Formula  Space group  System  Method  ν (Hill average)  Longitudinal wave velocity of the polycrystalline aggregate [km s⁻¹]  Transverse sound velocity vt of the polycrystalline aggregate [km s⁻¹]  θD^el [K]  expt.
SnBa6O8  Fm-3m  -  DFT (r2SCAN)  0.293  4.784  2.590  312.6  -
Pd3Ni  Cmmm  constrained to the PtPd3 lattice  DFT (PBEsol)  0.326  4.485  2.281  311.1  -
Cs2TeO2F4  I4/mmm  -  SevenNet-l3i5 (machine-learned potential)  0.336  2.248  1.117  131.3  -
anti-ReO3 copper nitride  -  -  hybrid DFT (HSE06)  0.341  5.316  2.613  363.1  -
L12 Cu3Au  Pm-3m  -  DFT (PBEsol)  0.353  4.411  2.101  299.4  Debye temperature = 284 K
Cu6LuO8  Fm-3m  -  DFT (r2SCAN)  0.367  5.920  2.715  388.7  -
Ir4ScMg  F-43m  constrained to the MgYIr4 lattice  DFT (r2SCAN)  0.380  4.319  1.902  247.7  -
Ag5Sr  F-43m  -  HISS  0.390  3.114  1.322  159.7  -